Computed values

Calculations on K3Ca2OsO6 [C2/m] with r2SCAN yield a cohesive energy with spin-orbit coupling of 4.73 eV/atom. With r2SCAN, we obtain for W2O3(PO4)2 [P2_1/m] a cohesive energy with spin-orbit coupling of 5.85 eV/atom.